PBE run on Cd7 S6 Se1 (R3m), (0001) plane strained biaxially by -1.5% finished: volume = 26.1 Å³ per atom
PBE run on copper dioxide (Cmcm) finished: density of states within about 0.2 eV of the Fermi level = 0.982 states/eV per atom